Computed values

With PBEsol, we obtain for PbGe2C (R3m) (+1.6% biaxial strain in the (11-20) plane, other dimensions held) an average distance from each atom to its closest neighbor of 2.194 angstrom, a minimum distance from C to its nearest neighbors of 1.980 angstrom and a maximum first-shell C–neighbour separation r_max of 1.980 angstrom.